rev-vdW-DF2 predicts that a supported Co_6 cluster on a graphene sheet (non-reacted adsorption configuration) (remark: the same calculation in r2SCAN+rVV10 missed its lab check) has an energy of the heaped or upright form less the flat-lying form of -2.43 eV.
GGA-PBEsol gives a 5-atom Rh cluster on Ru(0001), with a quarter layer of O in hcp hollows (2×2) (unreacted with the surface) (remark: the same calculation in r2SCAN+rVV10 missed its lab check; rests on an intact structure that is metastable against reacting with the surface) an energy of the heaped or upright form less the flat-lying form of 1.09 eV.
rev-vdW-DF2 gives Al6/4H-SiC(0001):H (one H on each top-layer Si) (non-reacted adsorption configuration) (remark: the same calculation in r2SCAN+rVV10 missed its lab check; a larger cell may hold a lower, longer shape) an energy of the heaped or upright form less the flat-lying form of -0.80 eV.
r2SCAN+rVV10 predicts that Ni_3 cluster adsorbed on a freestanding MoS2 monolayer with a top-side S vacancy concentration of 1/16 (non-reacted adsorption configuration) (remark: this method missed its lab check) has an energy of the heaped or upright form less the flat-lying form of 1.34 eV.